Computed values

* Y2Sc5InN8 (space group P4/mmm, no. 123), neutral In_Sc (site 2 of 2), 32-atom simulation cell: HLE16 calculated largest spacing between adjacent energy levels near the Fermi level 0.924 eV, calculated highest occupied to lowest unoccupied eigenvalue gap 0.924 eV
* In2Ga2Al3N7 (space group R3m, no. 160), B_Ga (site 1 of 2), substitution level 1/6: r2SCAN calculated largest spacing between adjacent energy levels near the Fermi level 1.069 eV, calculated highest occupied to lowest unoccupied eigenvalue gap 1.069 eV
* RbLaMo2O8 (space group P4/nnc, no. 126), neutral V_Mo, 24-atom simulation cell: N12-SX calculated largest spacing between adjacent energy levels near the Fermi level 2.125 eV, calculated highest occupied to lowest unoccupied eigenvalue gap 2.125 eV, total spin moment per cell 2 Bohr magnetons, maximum site-projected spin moment 0.412 Bohr magnetons
* MoGe5N8 (space group Pm), middle pair: LDA (remark: doubtful: the moment doesn't fit the electron count, so bands are partly filled on this k-mesh) calculated largest spacing between adjacent energy levels near the Fermi level 0.830 eV, calculated highest occupied to lowest unoccupied eigenvalue gap 0.000 eV
* YZn3P3 (space group P63/mmc): HSE06 (remark: doubtful: the cells may differ in a second way, such as a distortion that only some of them made, so their differences needn't come from the stated change) calculated largest spacing between adjacent energy levels near the Fermi level 0.828 eV
* BaTi5O11 (barium pentatitanate) (space group P2_1/c, no. 14): HSE06 calculated largest spacing between adjacent energy levels near the Fermi level 4.377 eV, calculated highest occupied to lowest unoccupied eigenvalue gap 4.377 eV
* ordered In0.875Ga0.125P (space group Fmm2, no. 42): HSE06 calculated largest spacing between adjacent energy levels near the Fermi level 1.489 eV, calculated highest occupied to lowest unoccupied eigenvalue gap 1.489 eV
* K2HfTeO6 (space group Fm-3m), neutral O vacancy, 40-atom cell: DD-r²SCANH calculated largest spacing between adjacent energy levels near the Fermi level 4.145 eV, calculated highest occupied to lowest unoccupied eigenvalue gap 4.145 eV
* SrGe2 (space group Pnma), Ca substituting for Sr (9-fold site), 1 in 8: r2SCAN calculated largest spacing between adjacent energy levels near the Fermi level 0.558 eV, calculated highest occupied to lowest unoccupied eigenvalue gap 0.558 eV
* Na10SrSn12 (space group I-43m, no. 217), neutral H_i, 46-atom simulation cell: HSE06 calculated largest spacing between adjacent energy levels near the Fermi level 0.894 eV, calculated highest occupied to lowest unoccupied eigenvalue gap 0.000 eV
* Ag3PSe4 (space group Pmn2_1, no. 31), Sb_Ag (site 1 of 2), substitution level 1/12: HSE06 calculated largest spacing between adjacent energy levels near the Fermi level 1.622 eV, calculated highest occupied to lowest unoccupied eigenvalue gap 1.622 eV
* Ca3AsClBr2 (space group P4/mmm, no. 123): DD-RSH-CAM calculated largest spacing between adjacent energy levels near the Fermi level 3.308 eV, calculated highest occupied to lowest unoccupied eigenvalue gap 3.308 eV
* Ga4BNP4 (space group Cm, no. 8), neutral P_Ga (site 3 of 4), 30-atom simulation cell: LDA calculated largest spacing between adjacent energy levels near the Fermi level 0.537 eV, calculated highest occupied to lowest unoccupied eigenvalue gap 0.537 eV
* YFe2O4 (space group C2/m), neutral Y vacancy, 28-atom cell: HSE06 calculated largest spacing between adjacent energy levels near the Fermi level 1.786 eV, calculated highest occupied to lowest unoccupied eigenvalue gap 0.000 eV, total spin moment per cell 1 Bohr magnetons, maximum site-projected spin moment 3.910 Bohr magnetons
* CsBiNb2O7 (space group Pmc21): HISS calculated largest spacing between adjacent energy levels near the Fermi level 4.629 eV, calculated highest occupied to lowest unoccupied eigenvalue gap 4.629 eV
* K3Ta2NbO9 (space group Cmmm, no. 65), vanadium atom occupying a niobium lattice site, substitution level 1/4: HLE16 calculated largest spacing between adjacent energy levels near the Fermi level 1.232 eV, calculated highest occupied to lowest unoccupied eigenvalue gap 1.232 eV